DFT results

the aqueous oxidation of the Si-H bond of SiH2(NH2)-H (a cluster model of hydrogen-rich nitride or polysilazane) by HO2⁻, 3 further explicit waters, etchant at 1 mol/L, multistep oxidation by ωB97M-V/SMD//B3LYP-D4 (remark: this method missed its lab check; probably too high, as this functional overestimates saddles with a long O-O bond) => electronic energy of the fourth transition state relative to the separated reactants (H-O forms, Si-H breaks and O-O breaks) -10.9 kJ/mol